Calculated properties

Compound; Space group; Functional; Remark; Relative energy E_rel (reference: I4/mmm ordering) [meV/atom]
Sc2TiN3; Cmmm; r²SCAN+D3(BJ); doubtful; 4.791
La4Bi3Te; Pmmm; PET-OMAD-S (machine-learned potential); -; 2.880